Calculations on polar orthorhombic (Pca21) HfO2 with Ti on 6.25% of the cation sites (clamped to the polar phase's (111) plane at +2% biaxial strain, in its own lowest orientation, one quasi-random Hf30Ti2O64 cell) with r2SCAN+rVV10 yield a volume/cation of 33.63 Å^3 and a mean in-plane stress (tensile positive) of 5.9 GPa.
Calculations on wurtzite GaN with In on 16.7% of the cation sites (stress-free, one quasi-random Ga40In8N48 cell, uniform polarization reversal through the layered hexagonal structure) with r2SCAN+rVV10 yield a transition-state cell volume normalized per cation site of 23.46 Å^3, a saddle-point c/a ratio of 1.418 and a computed band gap (at the transition state) of 1.49 eV.
With r2SCAN+rVV10, we obtain for polar orthorhombic (Pca21) ZrO2 with Ga on 3.12% of the cation sites and Ta on 3.12% of the cation sites (stress-free, one quasi-random Zr30GaTaO64 cell, lowest unconstrained path found for polarization reversal in 32 formula units) a transition-state cell volume normalized per cation site of 33.82 Å^3 and a computed band gap (at the transition state) of 4.40 eV.
With r2SCAN+rVV10, we obtain for ZrO₂:Mg (Pca2₁, 3.12% cation-site substitution, 1.56% of O sites vacant for charge balance) (uniform cation-plane-crossing switching path through Pbcm (oxygen crosses), (001) film, ε_biax = +2%, one quasirandom Zr₃₁MgO₆₃ cell) a transition-state cell volume normalized per cation site of 33.81 Å^3 and a computed band gap (at the transition state) of 3.51 eV.
With r2SCAN+rVV10, we obtain for Sr- and Mo-codoped o-ZrO₂ (Pca2₁), Sr at 6.25% and Mo at 6.25% of the cation sublattice (0 GPa, Zr₂₈Sr₂Mo₂O₆₄ quasirandom supercell, single configuration) a volume/cation of 34.46 Å^3 and a mean polar displacement of the anions from their fluorite sites of 0.265 Å.
With r2SCAN+rVV10, we obtain for planar-constrained hexagonal h-AlN with 8.33% of the cations replaced by Gd (Al₄₄Gd₄N₄₈ SQS supercell, one configuration, coherent with wurtzite (0001) at +3% biaxial strain) a volume/cation of 20.25 Å^3, an axial ratio of 1.345 and a mean in-plane stress (tensile positive) of -12.1 GPa.
Calculations on dysprosium-doped Hf₀.₅Zr₀.₅O₂, antipolar orthorhombic phase (Pbca), 12.5% of cation sites doped, 3.12% of oxygen sites vacant as compensation (0 GPa, Hf₁₄Zr₁₄Dy₄O₆₂ quasirandom supercell, single configuration) with r2SCAN+rVV10 yield a volume/cation of 34.16 Å^3.
Calculations on vacancy-compensated Ca-doped HfO₂ (monoclinic, P21/c) with 6.25% Ca on cation sites and 3.12% vacancies on O sites (epitaxial constraint: polar phase (111), biaxial strain +2%, orientation of lowest energy for this phase, 1 SQS, Hf₃₀Ca₂O₆₂) with r2SCAN+rVV10 yield a volume/cation of 33.60 Å^3 and a mean in-plane stress (tensile positive) of -2.6 GPa.
Calculations on (Y, Sc)-codoped HfO₂ in the antipolar Pbca structure (6.25% and 6.25% cation substitution, respectively, with compensating vacancies at 3.12% of O sites) (0 GPa, Hf₂₈Y₂Sc₂O₆₂ quasirandom supercell, single configuration) with r2SCAN+rVV10 yield a volume/cation of 33.38 Å^3.
Calculations on polar orthorhombic HfO₂ (S.G. 29, Pca21), 3.12% O site vacancies, uncompensated (unclamped Hf₃₂O₆₂ supercell, homogeneous polarization inversion that interconverts the polar and nonpolar layers) with r2SCAN+rVV10 (remark: another path to the same state is lower) yield a transition-state cell volume normalized per cation site of 35.10 Å^3 and a computed band gap (at the transition state) of 1.69 eV.
Calculations on Pca2₁ Hf₀.₅Zr₀.₅O₂ with 3.12% Ti on the cation sites (zero stress, single Zr₁₆Hf₁₅TiO₆₄ SQS, homogeneous polarization switching via Pbcm, O ions crossing the cation planes) with r2SCAN+rVV10 yield a transition-state cell volume normalized per cation site of 32.54 Å^3 and a computed band gap (at the transition state) of 3.61 eV.
With r2SCAN+rVV10, we obtain for Pca2₁ Hf₀.₅Zr₀.₅O₂ with 6.25% C on the cation sites (0 GPa, Hf₁₅Zr₁₅C₂O₆₄ quasirandom supercell, single configuration) a volume/cation of 33.52 Å^3 and a mean polar displacement of the anions from their fluorite sites of 0.264 Å.
Calculations on wurtzite GaN with Y on 33.3% of the cation sites (stress-free, one quasi-random Ga32Y16N48 cell, lowest unconstrained path found for polarization reversal in 48 formula units) with r2SCAN+rVV10 yield a transition-state cell volume normalized per cation site of 27.02 Å^3, a saddle-point c/a ratio of 1.604 and a computed band gap (at the transition state) of 1.87 eV.
With r2SCAN+rVV10, we obtain for Pca2₁ ZrO₂ with 6.25% Si on the cation sites ((001) film, -1% biaxial strain, one Zr₃₀Si₂O₆₄ SQS, lowest-barrier unconstrained switching path found, 32 f.u.) a transition-state cell volume normalized per cation site of 33.35 Å^3 and a computed band gap (at the transition state) of 4.30 eV.
Calculations on w-GaN with 12.5% Si and 4.17% compensating vacancies on the cation sublattice (σ = 0, Ga₄₀Si₆N₄₈ SQS (one configuration), homogeneous P reversal, wurtzite → h-BN-like → inverted wurtzite) with r2SCAN+rVV10 yield a transition-state cell volume normalized per cation site of 21.59 Å^3, a saddle-point c/a ratio of 1.447 and a computed band gap (at the transition state) of 2.00 eV.
Calculations on Y/Ta co-doped orthorhombic Pbcn HfO₂ with 12.5% Y and 12.5% Ta on the cation sites (0 GPa, Hf₂₄Y₄Ta₄O₆₄ quasirandom supercell, single configuration) with r2SCAN+rVV10 yield a volume/cation of 36.75 Å^3.
With r2SCAN+rVV10, we obtain for lanthanum-doped tetragonal Hf₀.₅Zr₀.₅O₂ (space group P42/nmc) with La on 6.25% of its cation sites and compensating vacancies on 1.56% of its O sites (epitaxial constraint: polar phase (001), biaxial strain -3%, orientation of lowest energy for this phase, 1 SQS, Hf₁₅Zr₁₅La₂O₆₃) (remark: the tetragonal cell is distorted, and is tetragonal only on average) a volume/cation of 33.25 Å^3 and a mean in-plane stress (tensile positive) of -9.7 GPa.
Calculations on polar Pca2₁ Hf₀.₅Zr₀.₅O₂ with cation-site La and anion-site F fractions of 6.25% and 3.12% respectively (cell relaxed to zero stress, single Hf₁₅Zr₁₅La₂O₆₂F₂ SQS, lowest-energy polarization inversion path found with no imposed uniformity, 32 f.u.) with r2SCAN+rVV10 (remark: the saddle is unconfirmed) yield a transition-state cell volume normalized per cation site of 34.38 Å^3 and a computed band gap (at the transition state) of 4.68 eV.
With r2SCAN+rVV10, we obtain for yttrium-doped Hf₀.₅Zr₀.₅O₂, antipolar orthorhombic phase (Pbca), 6.25% of cation sites doped, 1.56% of oxygen sites vacant as compensation (epitaxial constraint: polar phase (001), biaxial strain -2%, orientation of lowest energy for this phase, 1 SQS, Hf₁₅Zr₁₅Y₂O₆₃) a volume/cation of 33.61 Å^3 and a mean in-plane stress (tensile positive) of -0.1 GPa.
Calculations on tetragonal (P42/nmc) ZrO2 with Al on 6.25% of the cation sites and compensating vacancies on 1.56% of the O sites (clamped to the polar phase's (111) plane at -1% biaxial strain, in its own lowest orientation, one quasi-random Zr30Al2O63 cell) with r2SCAN+rVV10 yield a volume/cation of 33.38 Å^3 and a mean in-plane stress (tensile positive) of 0.1 GPa.
Calculations on polar orthorhombic (Pca21) HfO2 with Tm on 12.5% of the cation sites and compensating vacancies on 3.12% of the O sites (stress-free, one quasi-random Hf28Tm4O62 cell) with r2SCAN+rVV10 yield a volume/cation of 33.73 Å^3 and a mean polar displacement of the anions from their fluorite sites of 0.242 Å.
With r2SCAN+rVV10, we obtain for wurtzite GaN with 25% Mg and 12.5% Nb on the cation sublattice (σ = 0, Ga₃₀Mg₁₂Nb₆N₄₈ SQS (one configuration), homogeneous P reversal, wurtzite → h-BN-like → inverted wurtzite) a transition-state cell volume normalized per cation site of 22.83 Å^3, a saddle-point c/a ratio of 1.323 and a computed band gap (at the transition state) of 1.28 eV.
With r2SCAN+rVV10, we obtain for wurtzite ZnO containing 50 at.% magnesium relative to total cations ((0001) film, +2% biaxial strain, one Zn₂₄Mg₂₄O₄₈ SQS) a volume/cation of 23.72 Å^3, an axial ratio of 1.508, a mean u parameter of 0.3988 and a mean in-plane stress (tensile positive) of 3.4 GPa.
Calculations on polar orthorhombic (Pca21) Hf0.5Zr0.5O2 with Gd on 6.25% of the cation sites and compensating vacancies on 1.56% of the O sites (clamped to the polar phase's (001) plane at 0% biaxial strain, in its own lowest orientation, one quasi-random Hf15Zr15Gd2O63 cell) with r2SCAN+rVV10 yield a volume/cation of 33.94 Å^3 and a mean in-plane stress (tensile positive) of 0.0 GPa.